- ZrNbBa₂O₆ (P4/mmm): DFT (PBEsol) (remark: without LO-TO splitting) top zone-centre optical mode 648 cm^-1